DFT results

When Ru1 Sn2 in I4/mcm, no. 140 (cell and coordinates from the r²SCAN meta-GGA) is calculated with HSE06 + Boltzmann transport with a constant mean free path (remark: not checked against measurements), the transverse orbital magnetoresistance Δρ/ρ (averaged over three axes, with field times mean free path at 100 T nm) is 2.1 %, the transverse orbital magnetoresistance Δρ/ρ (averaged over three axes, with field times mean free path at 1000 T nm) is 44 %, the longitudinal orbital magnetoresistance Δρ/ρ (averaged over three axes, with field times mean free path at 100 T nm) is 1.9 % and the longitudinal orbital magnetoresistance Δρ/ρ (averaged over three axes, with field times mean free path at 1000 T nm) is 27 %.

We ran CCSD(T)//PBE0-D3(BJ) on the gas-phase reaction InH2F → InH2 + F (remark: not checked against measurements) and found that its bond dissociation enthalpy at 298 K is 495.4 kJ/mol.

When Cl at the Al site in the (111)-oriented Al3Sc/TiN coincidence-lattice interface with N-terminated TiN (one impurity atom per 0.87 nm², near-coincidence match of 1:4 surface cells, in-plane rotation 0°, misfit accommodated by straining TiN -3.4% and -3.4%) is calculated with RPBE (remark: the same calculation in r2SCAN missed its lab check; an idealized interface, with no sites tried inside the TiN; the fracture surfaces are metastable; the conductor would break within itself first), the Rice-Wang change in the work of separation per solute atom (negative if embrittling) (solute on the TiN fracture surface) is -1.49 eV.

When the N_O defect in a-In-Ga-O (In/Ga = 2/1) (O site coordinated by two Ga (1.85, 2.23 Å) and two In (2.17, 2.18 Å) in the pristine host) is calculated with hybrid DFT (HSE06) (remark: a learned potential made the glass; not checked against measurements, and a related check on crystals missed; one site in one model), the transition level above valence band (+1/-1) is 1.71 eV.

When Al1 N1 in P6_3mc, no. 186 (wurtzite, uniaxial strain perpendicular to the (11-20) plane, in-plane lattice parameters fixed) is calculated with DFT (PBEsol) (remark: past the first instability in r2SCAN), the true tensile stress (at 24% tensile strain) is 47.7 GPa, the true tensile stress (at 27% tensile strain) is 48.4 GPa, the true tensile stress (at 30% tensile strain) is 48.3 GPa, the true tensile stress (at 33% tensile strain) is 47.6 GPa and the true tensile stress (at 36% tensile strain) is 46.4 GPa.

When the gas-phase dissociative electron attachment e⁻ + Ag(CNMe) → Ag⁻ + CNMe (CNMe: methyl isocyanide) is calculated with CCSD(T)//ωB97X-D3(BJ) (remark: not checked against measurements), the thermochemical threshold energy at 0 K is -0.99 eV.

We ran r²SCAN+rVV10 on Na adatom on free-standing 1H-WSe2 monolayer with a WSe_6 vacancy, one W removed with all six nearest Se (remark: this method missed its lab check; the empty opening is metastable) and found that its binding energy (at its deepest site, against the free atom, positive if bound) is 3.17 eV, its energy relative to the free atom (at the transition state for passing through) is -2.89 eV, its energy relative to bulk Na (at its deepest site) is -2.04 eV, its energy relative to bulk Na (at the transition state for passing through) is -1.76 eV, its energy relative to an adatom on the pristine sheet (at its deepest site) is -2.37 eV and its energy relative to an adatom on the pristine sheet (at the transition state for passing through) is -2.09 eV.

When H interstitial in 1:2:1 (In:Ga:Zn) amorphous In-Ga-Zn oxide (electron chemical potential at the CBM, ½H2 as the reservoir) is calculated with hybrid DFT (HSE06) (remark: a learned potential made the glass; the activation energy is too high, to judge by measurements), the standard deviation over samples of the lowest formation energy plus long-range migration barrier (charge +1) is 0.12 eV.

When the Σ11 (113)[1-10] symmetric tilt grain boundary in rock-salt ZrN is calculated with DFT (r2SCAN), the shortest N-N distance is 2.88 Å, the shortest N-Zr distance is 2.06 Å and the shortest Zr-Zr distance is 3.12 Å.

When Ru(acac)3 on Ru(0001) precovered with 12.6 × 10¹⁴ Si atoms/cm² (1.59 nm² cell, acac: acetylacetonate) is calculated with rev-vdW-DF2 (remark: the surface itself rearranges; an adsorbed state may be short-lived; the layer has a lower arrangement that the search missed; the search may have missed a lower arrangement of the layer), the net Bader charge on the adsorbate is 0.06 e, the work function change on adsorption is -0.90 eV and the highest harmonic wavenumber of the adsorbate is 3107 cm-1.

When Na on Ga's site in wurtzite GaN in P63mc (charge -1, spin 1/2, about Cs symmetry, nucleus: Na with 4 N at 2.19 to 2.26 Å, part of the defect, 2.26 Å from the atom with the most spin) is calculated with hybrid DFT (HSE06) (remark: the isotropic part lacks core polarization), the principal ²³Na hyperfine value (smallest in size) is 13.4 MHz, the principal ²³Na hyperfine value (middle in size) is -18.6 MHz and the principal ²³Na hyperfine value (largest in size) is -18.6 MHz.

We ran DFT (PBEsol) on the rutile phase of TiO2 ((110) epilayer, biaxial strain +1%, SG Imma) (remark: not checked against measurements) and found that its strain energy relative to the stress-free cell is 8.3 meV per formula unit and its mean in-plane stress (positive if tensile) is 4.2 GPa.